a-InGaZnO4, O atom (of a hydroxyl; neighbours Zn at 1.93 Å (which has 4 O), In at 2.13 Å (6 O), Zn at 2.17 Å (5 O); H at 0.979 Å; 0.98 Å from the defect) at interstitial H (charge +1; as a hydroxyl; nearest metals Zn at 2.2 Å, Zn at 2.4 Å, In at 2.5 Å, Ga at 2.7 Å and Ga at 2.8 Å), broadening width 1 eV, energies corrected to reproduce the experimental peak in ZnO by r²SCAN with a full core hole (remark: such values missed their lab check; a learned potential made the glass) -> O K-edge absorption threshold (taken at a cross-section of 0.25 Mb) 533.92 eV, centroid energy of the O K-edge absorption spectrum between 528 and 548 eV 539.61 eV, E_peak of the O K-edge absorption (single peak) 538.9 eV